DFT results

LiCu2Mn6Te9 in Pmmn | r2SCAN meta-GGA | K0: 14 GPa